Calculated properties

Q: What does DFT-r2SCAN give for an In atom (bonded to 6 O; 3.35 Å from the defect) at interstitial H (charge -1; as a hydroxyl; nearest metals Ga at 2.2 Å, Ga at 2.7 Å, Ga at 2.7 Å, Ga at 2.8 Å and In at 3.0 Å) in a-In–Ga–Zn–O with cation ratio In:Ga:Zn = 1:4:1 (remark: such values missed their lab check, which had only other elements; a learned potential made the glass; metals trap two of the electrons, and in HSE06 such forms are almost never as stable as charge +1; includes a lasting rearrangement of the glass)?
A: The quadrupole coupling C_Q of ¹¹⁵In is 135 MHz and the field-gradient asymmetry η is 0.40.

Q: What does LAK on r²SCAN geometries give for an In atom (bonded to 6 O at 2.08 to 2.33 Å) in non-crystalline In-Zn oxide of metal composition In:Zn = 5:1 (quenched structure 4, no defects) (remark: such values missed their lab check, which had only other elements; a learned potential made the glass; the sign means little, as η is near 1)?
A: The quadrupole coupling C_Q of ¹¹⁵In is -241 MHz.

Task: estimate the LAK on r²SCAN geometries result for an In atom (bonded to 6 O at 2.10 to 2.43 Å) in non-crystalline In-Ga oxide of metal composition In:Ga = 2:1 (quenched structure 5, no defects) (remark: such values missed their lab check, which had only other elements; a learned potential made the glass).
Answer: quadrupole coupling C_Q of ¹¹⁵In 237 MHz

Task: estimate the LAK on r²SCAN geometries result for an In atom (bonded to 5 O; 2.67 Å from the defect) at interstitial H (charge -1; as a hydroxyl; nearest metals In at 2.3 Å, Zn at 2.4 Å, In at 2.5 Å, In at 2.7 Å and In at 2.9 Å) in amorphous In-Ga-Zn oxide (In:Ga:Zn = 10:1:1) (remark: such values missed their lab check, which had only other elements; a learned potential made the glass; it may ionize in a larger cell; metals trap two of the electrons, and in HSE06 such forms are almost never as stable as charge +1; includes a lasting rearrangement of the glass).
Answer: quadrupole coupling C_Q of ¹¹⁵In 148 MHz

Task: estimate the LAK on r²SCAN geometries result for an In atom (bonded to 6 O at 2.06 to 2.24 Å) in a-In–Ga–Zn–O with cation ratio In:Ga:Zn = 4:1:1 (quenched structure 6, no defects) (remark: such values missed their lab check, which had only other elements; a learned potential made the glass).
Answer: quadrupole coupling C_Q of ¹¹⁵In -183 MHz

Task: estimate the LAK on r²SCAN geometries result for an In atom (bonded to 6 O; 3.99 Å from the defect) at an O vacancy holding one H (charge -1; as H on metal; the missing O was bonded to 3 In and 1 Zn; nearest metals In at 1.6 Å, In at 2.0 Å, Zn at 2.3 Å, In at 2.7 Å and In at 3.6 Å) in non-crystalline In-Zn oxide of metal composition In:Zn = 1:3 (remark: such values missed their lab check, which had only other elements; a learned potential made the glass; it may ionize in a larger cell; metals trap two of the electrons, and in HSE06 such forms are almost never as stable as charge +1).
Answer: quadrupole coupling C_Q of ¹¹⁵In -197 MHz

Q: What does DFT-r2SCAN give for an In atom (bonded to 6 O; 3.10 Å from the defect) at an O vacancy (charge +2; the missing O was bonded to 2 Ga and 1 Zn; nearest metals Zn at 2.1 Å, Ga at 2.4 Å, Zn at 2.9 Å, Ga at 2.9 Å and In at 3.1 Å) in amorphous InGaZnO4 (a-InGaZnO4) (remark: such values missed their lab check, which had only other elements; a learned potential made the glass)?
A: The quadrupole coupling C_Q of ¹¹⁵In is 154 MHz and the field-gradient asymmetry η is 0.08.

Q: What does HSE06 on r²SCAN geometries give for an In atom (bonded to 5 O; to 6 O without the defect; 2.87 Å from the defect) at interstitial H (charge -1; as a hydroxyl; nearest metals Zn at 2.4 Å, Zn at 2.7 Å, In at 2.7 Å, In at 2.9 Å and In at 2.9 Å) in a-In–Ga–Zn–O with cation ratio In:Ga:Zn = 3:1:1 (remark: such values missed their lab check, which had only other elements; a learned potential made the glass; metals trap two of the electrons, and in HSE06 such forms are almost never as stable as charge +1; includes a lasting rearrangement of the glass)?
A: The quadrupole coupling C_Q of ¹¹⁵In is 296 MHz.

Q: What does LAK on r²SCAN geometries give for an In atom (bonded to 6 O; 3.44 Å from the defect) at an O vacancy holding two H (charge 0; as two H on metals; the missing O was bonded to 2 In and 2 Ga; nearest metals Ga at 1.6 Å, Ga at 1.9 Å, In at 2.9 Å, In at 3.4 Å and In at 3.5 Å) in a-In–Ga–Zn–O with cation ratio In:Ga:Zn = 3:2:1 (remark: such values missed their lab check, which had only other elements; a learned potential made the glass; includes a lasting rearrangement of the glass)?
A: The quadrupole coupling C_Q of ¹¹⁵In is -115 MHz.

Q: What does r²SCAN with semicore states give for an In atom (bonded to 5 O at 2.15 to 2.22 Å) in a-In–Ga–Zn–O with cation ratio In:Ga:Zn = 1:2:1 (quenched structure 7, no defects) (remark: such values missed their lab check, which had only other elements; a learned potential made the glass)?
A: The quadrupole coupling C_Q of ¹¹⁵In is -168 MHz.

Q: What does LAK on r²SCAN geometries give for an In atom (bonded to 6 O; 3.77 Å from the defect) at an O vacancy (charge 0; the missing O was bonded to 1 In and 3 Zn; nearest metals In at 1.8 Å, Zn at 1.9 Å, Zn at 2.1 Å, Zn at 2.7 Å and Zn at 3.7 Å) in a-In–Ga–Zn–O with cation ratio In:Ga:Zn = 5:1:6 (remark: such values missed their lab check, which had only other elements; a learned potential made the glass)?
A: The quadrupole coupling C_Q of ¹¹⁵In is -201 MHz.

Q: What does HSE06 on r²SCAN geometries give for an In atom (bonded to 4 O; 3.99 Å from the defect) at an O vacancy (charge +2; the missing O was bonded to 3 In; nearest metals In at 2.3 Å, In at 2.4 Å, In at 3.3 Å, In at 3.4 Å and In at 4.0 Å) in amorphous In2O3 (remark: such values missed their lab check, which had only other elements; a learned potential made the glass; includes a lasting rearrangement of the glass)?
A: The quadrupole coupling C_Q of ¹¹⁵In is 277 MHz.

Q: What does DFT-r2SCAN give for an In atom (with a share of the trapped electrons; neighbours O at 2.12, 2.15, 2.18 and 2.20 Å; nearest metal In at 2.77 Å; 4.55 Å from the defect) at interstitial H (charge -1; as a hydroxyl; nearest metals In at 2.5 Å, Zn at 2.5 Å, In at 2.6 Å, In at 2.7 Å and In at 3.0 Å) in amorphous In-Zn oxide (In:Zn = 2:1) (remark: such values missed their lab check, which had only other elements; a learned potential made the glass; it may ionize in a larger cell; metals trap two of the electrons, and in HSE06 such forms are almost never as stable as charge +1)?
A: The quadrupole coupling C_Q of ¹¹⁵In is -154 MHz and the field-gradient asymmetry η is 0.66.

Task: estimate the LAK on r²SCAN geometries result for an In atom (bonded to 6 O; 3.21 Å from the defect) at interstitial H (charge -1; as a hydroxyl; nearest metals Ga at 2.4 Å, Ga at 2.5 Å, Ga at 2.8 Å, In at 2.9 Å and In at 3.2 Å) in non-crystalline In-Ga oxide of metal composition In:Ga = 1:2 (remark: such values missed their lab check, which had only other elements; a learned potential made the glass; metals trap two of the electrons, and in HSE06 such forms are almost never as stable as charge +1; includes a lasting rearrangement of the glass).
Answer: quadrupole coupling C_Q of ¹¹⁵In 240 MHz

Q: What does LAK on r²SCAN geometries give for an In atom (bonded to 6 O at 2.09 to 2.32 Å) in non-crystalline In-Zn oxide of metal composition In:Zn = 1:2 (quenched structure 5, no defects) (remark: such values missed their lab check, which had only other elements; a learned potential made the glass)?
A: The quadrupole coupling C_Q of ¹¹⁵In is -222 MHz.

Task: estimate the DFT-r2SCAN result for an In atom (bonded to 6 O; 3.77 Å from the defect) at an O vacancy holding one H (charge -1; as H on metal; the missing O was bonded to 1 In and 2 Zn; nearest metals Zn at 1.8 Å, Zn at 2.0 Å, In at 2.1 Å, In at 3.3 Å and Ga at 3.4 Å) in a-In–Ga–Zn–O with cation ratio In:Ga:Zn = 3:1:2 (remark: such values missed their lab check, which had only other elements; a learned potential made the glass; it may ionize in a larger cell; metals trap two of the electrons, and in HSE06 such forms are almost never as stable as charge +1).
Answer: quadrupole coupling C_Q of ¹¹⁵In 224 MHz and field-gradient asymmetry η 0.58